DFT results

AM05 gives 4H-SiC (space group P63mc) (+1.5% biaxial strain in the (0001) plane) an E(ε) − E(0) of 8.333 meV/atom and a mean in-plane normal stress in the tension-positive convention of 8.460 GPa. PET-OMat-S (machine-learned potential) gives SnGeO4 (space group P21/c) (+0.5% biaxial strain in the (001) plane) an E(ε) − E(0) of 0.501 meV/atom and a mean in-plane normal stress in the tension-positive convention of 1.431 GPa. r2SCAN meta-GGA gives silver bismuth tetraiodide (AgBiI4) (space group Imma) (sheared by +3% between the [100] and [001] axes) an E(ε) − E(0) of 0.703 meV/atom and a shearing stress of 0.187 GPa. DFT (PBEsol) predicts that LaBiAl2O6 (space group I-42m) (-0.75% uniaxial strain along [100]) has an E(ε) − E(0) of 0.635 meV/atom and a uniaxial normal stress (compression negative) of -2.300 GPa. PET-OMAD-S+D3(BJ) (machine-learned potential) predicts that ordered In0.25Ga0.75Te (space group P3m1) (-1.6% biaxial strain parallel to (0001)) has an E(ε) − E(0) of 4.153 meV/atom and a mean in-plane normal stress in the tension-positive convention of -1.442 GPa. DFT (PBE) predicts that ScGaAl2O6 (space group R3) (+3% biaxial strain parallel to (0001)) has an E(ε) − E(0) of 22.91 meV/atom and a mean in-plane normal stress in the tension-positive convention of 12.23 GPa. SevenNet-l3i5+D3(BJ) (machine-learned potential) predicts that titanium orthosilicate (TiSiO4) (space group P2) (-0.8% uniaxial deformation along [010]) has an E(ε) − E(0) of 0.088 meV/atom and a uniaxial normal stress (compression negative) of -0.254 GPa. PET-OMat-S+D3(BJ) (machine-learned potential) predicts that alpha-beryllium bromide (-3.6% uniaxial deformation along [001]) has an E(ε) − E(0) of 4.849 meV/atom and a uniaxial normal stress (compression negative) of -1.627 GPa. GFN1-xTB (tight binding) gives ordered Ge0.25Si0.75 (space group Fmm2) (+1% biaxial strain parallel to (100)) an E(ε) − E(0) of 1.949 meV/atom and a mean in-plane normal stress in the tension-positive convention of 1.320 GPa. SevenNet-l3i5+D3(BJ) (machine-learned potential) predicts that Bi3Se4Br (space group C2/m) (-1.6% uniaxial deformation along [010]) has an E(ε) − E(0) of 1.075 meV/atom and a uniaxial normal stress (compression negative) of -0.766 GPa. rev-vdW-DF2 gives Ga2TeSe (space group R3m) (-3.6% biaxial strain in the (0001) plane) an E(ε) − E(0) of 22.39 meV/atom and a mean in-plane normal stress in the tension-positive convention of -3.757 GPa. PET-OMat-S (machine-learned potential) gives a two-dimensional structure of TaMoS4 (both in-plane lattice constants changed by +1.5%) an E(ε) − E(0) of 6.241 meV/atom and an avg. in-plane σ2D (tension > 0) of 2.042 N/m. MACE-MPA-0 (machine-learned potential) predicts that RuCo3Si4 (space group R3) (+2% biaxial strain in the (0001) plane) has an E(ε) − E(0) of 10.97 meV/atom and a mean in-plane normal stress in the tension-positive convention of 7.432 GPa. r2SCAN meta-GGA gives cubic Laves phase Au2Pb (+2% biaxial (001) strain at constant perpendicular cell length) (remark: doubtful) an E(ε) − E(0) of 10.29 meV/atom. EAM (force field) gives FeCoPdCu (space group Pmmm) (+1.5% biaxial strain in the (001) plane) (remark: doubtful: it relaxed to a cell whose proportions differ from the given one's by over 8%) an E(ε) − E(0) of 1.646 meV/atom and a mean in-plane normal stress in the tension-positive convention of 1.306 GPa. DFT-LDA predicts that rutile GeO2 (space group P42/mnm) (+4.5% shear strain between [100] and [001]) has an E(ε) − E(0) of 8.270 meV/atom and a shearing stress of 6.226 GPa. PBE+D3(BJ) gives Sn3GeS2Se6 (space group P-3m1) (-1.6% biaxial strain in the (0001) plane) an E(ε) − E(0) of 5.132 meV/atom and a mean in-plane normal stress in the tension-positive convention of -2.127 GPa. GFN1-xTB (tight binding) gives ordered AlP0.5As0.5 (space group P-4m2) (+2.4% biaxial strain parallel to (001)) an E(ε) − E(0) of 6.710 meV/atom and a mean in-plane normal stress in the tension-positive convention of 2.011 GPa. DFT (PBE) predicts that ordered Hf0.25Zr0.75O2 (space group Amm2) (-1.5% biaxial (001) strain at constant perpendicular cell length) has an E(ε) − E(0) of 9.861 meV/atom and a mean in-plane normal stress in the tension-positive convention of -8.961 GPa. DFT (PBEsol) gives lithium hexafluoroarsenate (LiAsF6) (space group R-3) (-1% uniaxial deformation along [11-20]) an E(ε) − E(0) of 0.177 meV/atom and a uniaxial normal stress (compression negative) of -0.301 GPa. MACE-MPA-0 (machine-learned potential) gives SRO (SrRuO3) (space group C2/m) (+2% biaxial (100) strain at constant perpendicular cell length) an E(ε) − E(0) of 7.782 meV/atom and a mean in-plane normal stress in the tension-positive convention of 4.412 GPa. DFT (PBEsol) predicts that barium aluminum tantalate (Ba2AlTaO6) (space group P4/mmm) (+2% biaxial strain parallel to (001)) has an E(ε) − E(0) of 10.27 meV/atom and a mean in-plane normal stress in the tension-positive convention of 6.387 GPa. MACE-MPA-0+D3(BJ) (machine-learned potential) gives ZnLa2O4 (space group I4/mmm) (sheared by +2.25% between the [110] and [001] axes) an E(ε) − E(0) of 1.075 meV/atom and a shearing stress of 1.144 GPa. SevenNet-l3i5 (machine-learned potential) predicts that Ti3Nb3Al2C4 (space group P-3m1) (+3% biaxial (10-10) strain at constant perpendicular cell length) has an E(ε) − E(0) of 29.02 meV/atom and a mean in-plane normal stress in the tension-positive convention of 11.01 GPa.